First-principles data

[r2SCAN meta-GGA] orthorhombic LaInO3 [Pnma], Re_In defect, on 1 of 8 sublattice sites: lattice constant a = 5.979 Å, lattice constant b = 8.182 Å, lattice constant c = 5.696 Å, mean distance from the doped site to its 6 nearest neighbours = 2.103 Å, change in volume per atom = -1.023 %
[r2SCAN meta-GGA] Mg3Nb6O11 [P-3m1], Br_O defect (next to 1 Mg and 3 Nb), on 1 of 22 sublattice sites: lattice constant a = 6.101 Å, lattice constant c = 7.543 Å, mean distance from the doped site to its 4 nearest neighbours = 2.704 Å, change in volume per atom = 2.787 %
[DFT-LDA] MgZnS2 [P-4m2], (001) biaxial strain, ε∥ = +1.5%: computed widest gap near the Fermi level = 2.535 eV, computed gap between filled and empty levels = 2.535 eV
[r2SCAN meta-GGA] SrYGa4 (100) [I-4m2], 4.2 Å slab: mean distance to the nearest neighbour = 2.681 Å, distance between the film's outermost nuclei = 2.992 Å, shortest distance between two atoms = 2.451 Å
[r2SCAN meta-GGA] W2CoPt [I4/mmm]: volume = 14.1 Å³ per atom
[HSE06+D3(BJ)] TiMo3S8 [Pmm2], v_S⁰ defect (site 1 of 4), calculated in a cell of 24 atoms: density of states within about 0.4 eV of the Fermi level = 0.119 states/eV per atom
[optB88-vdW] ZnCu [Fd-3m]: density of states within about 0.4 eV of the Fermi level = 0.267 states/eV per atom
[MGGAC] La2Pt3IrSn4 [C222]: density of states within about 0.4 eV of the Fermi level = 0.552 states/eV per atom
[DFT (PBEsol)] Ir2ZnGa [Fm-3m], Sn_Ga defect, on 1 of 8 sublattice sites: substitution energy = 0.68 eV
[r2SCAN meta-GGA] PbSnSe2 (11-20) [R-3m], 6.4 Å slab: surface energy = 0.50 J/m²
[r2SCAN meta-GGA] Y2CuGa [Fm-3m]: volume = 22.0 Å³ per atom
[DFT (PBEsol)] BeAg2SiTe3Se [P1] (remark: doubtful): mean electron effective mass = 0.27 electron masses
[HSE06 hybrid DFT] Sc5In3N8 [Fmm2]: computed widest gap near the Fermi level = 2.530 eV, computed gap between filled and empty levels = 2.530 eV
[r²SCAN+rVV10] Bi3Se3O (0001) [P63/m], 6.0 Å slab: work function = 3.55 eV
[r2SCAN meta-GGA] Fe5Ge (11-20) [P-3m1], 8.0 Å slab: net magnetic moment = 2.26 μB per atom
[HSE06 hybrid DFT] CoCrP2 (001) [P21/m], 11.6 Å slab: density of states within about 0.2 eV of the Fermi level = 0.468 states/eV per atom
[MACE-MPA-0 (machine-learned potential)] In5P2As3 [F222], S_As defect (site 2 of 2), on 1 of 9 sublattice sites: substitution energy = -0.22 eV
[HSE06 hybrid DFT] ScIn2AlN4 [P2/m], Ge_Al defect, on 1 of 4 sublattice sites: computed widest gap near the Fermi level = 0.828 eV, computed gap between filled and empty levels = 0.000 eV
[HSE06 hybrid DFT] Sc4CNSe2 [P2/m], v_Sc⁰ defect (next to 2 C and 1 N), pure-element reservoirs, 32-atom supercell (remark: doubtful: it includes the strain energy of another functional's geometry): formation energy = 3.91 eV
[HSE06 hybrid DFT] BaGd2PdO5 (101) [P4/mbm], 6.5 Å slab: electron affinity = 2.46 eV
[MS0] D019 MoIr3, Nb_Mo defect, doped with 25% niobium: density of states within about 0.4 eV of the Fermi level = 0.509 states/eV per atom
[HISS] Ca2NiZn7 [C222], Ag_Zn defect (site 2 of 5), on 1 of 21 sublattice sites (remark: doubtful): density of states within about 0.4 eV of the Fermi level = 0.341 states/eV per atom
[r2SCAN meta-GGA] TaNbMo4P6 [P-6m2], As_P defect (next to 3 Mo and 3 Ta), on 1 of 18 sublattice sites: lattice constant a = 3.266 Å, lattice constant c = 19.45 Å, mean distance from the doped site to its 6 nearest neighbours = 2.552 Å, change in volume per atom = 0.603 %
[r2SCAN meta-GGA] La3Pd2Ag [R-3c], La_Ag⁰ defect, calculated in a cell of 24 atoms: largest shift of a host atom = 0.470 Å
[DFT (PBEsol)] Ir7Rh2 (11-20) [P-31m], 7.0 Å slab: surface energy = 3.16 J/m²
[r2SCAN meta-GGA] Al2CS (110) [I-42d], 8.9 Å slab: electron affinity = 3.80 eV
[MACE-MPA-0 (machine-learned potential)] Nb4Mn5Al [P4/mmm]: bulk modulus = 195 GPa
[r2SCAN meta-GGA] Sc2S2Te (010) [Immm], 10.1 Å slab: ionization potential = 5.74 eV
[rev-vdW-DF2] La2Ni9Si [Cmmm]: density of states within about 0.4 eV of the Fermi level = 0.912 states/eV per atom
[r2SCAN meta-GGA] BeZnCd2SeTe3 [Cm]: transverse speed of sound in a polycrystal = 1.907 km/s, elastic Debye temperature = 207.8 K
[HSE06 hybrid DFT] Sn4Ge4SeSTe6 [Pm]: onset of strong absorption (10 per μm) = 0.801 eV, reflectance at 589 nm = 74.89 %, refractive index at 589 nm = 4.569, extinction coefficient at 589 nm = 6.463, refractive index at 193 nm = 1.090, extinction coefficient at 193 nm = 2.091
[r²SCAN+rVV10] Mg2La3In [P4/mmm]: density of states within about 0.2 eV of the Fermi level = 1.115 states/eV per atom